First-principles data

Task: estimate the SOGGA result for Li2BaBiP [I4mm].
Answer: energy of formation -0.70 eV/atom

Task: estimate the r2SCAN meta-GGA result for AuAgIn [P4/nmm].
Answer: energy of formation -0.11 eV/atom